Computed values

According to r2SCAN, CoLa6Ge2S14 [P3] has a magnetisation μ0M of 0.064 T.
At the r2SCAN+U level, PuMn2CsCl8 [R-3] shows a magnetisation μ0M of 0.48 T.
According to r2SCAN+U, Co3Ti3Te2O16 [Cm] has a magnetisation μ0M of 0.13 T.
At the r2SCAN+U level, MoGaNa2F8 [Cmmm] shows a magnetisation μ0M of 0.22 T.